Simulation summary

A C atom (in C2H6N; bonded to 3 H and N; C-N 1.47 Å) of reacted Ta(NMe2)5 (split into C8H24N4Ta (on Mo and O) and C2H6N (on Mo)) on Mo(110) with one threefold-site O atom per two top-layer Mo atoms (2×1 periodicity) (0.89 nm⁻² coverage) was studied in PBEsol ΔSCF on r²SCAN+rVV10 geometries (remark: not checked against measurements; other products may be lower), where its C 1s XPS chemical shift vs. C bonded to 3 H and N in gas-phase Ta[N(CH3)2]5 (adsorbate-free surface work function added) equals -0.31 eV.

Pt(CH3)(CO)2* → Pt(CO)2* + CH3* on Pt(111) was studied in harmonic transition-state theory on r²SCAN+rVV10//rev-vdW-DF2 (remark: the same calculation in rev-vdW-DF2 missed its lab check on barriers; the barrier may be too low, as DFT didn't follow the whole path; an earlier saddle may be higher), where its lg(k_rev/s⁻¹) at 300 °C, site-normalised, unit coverages equals 6.5.